Computed values

Within DFT (r2SCAN), Ta2Nb3C4 [C2/m] is found to have a ΔEf of -0.67 eV per atom.